DFT results

With r²SCAN, we obtain for tetragonal ClLaO (at a temperature of 300 K) a third- to second-order force ratio F$_{3}$/F$_{2}$ in percent at classical thermal displacements of 13, a 100 × τ$_{4ph}$⁻¹/τ$_{total}$⁻¹ for heat-carrying modes of 9 and a coherences' conductivity κ$_{C}$ as a percentage of total lattice thermal conductivity of 3.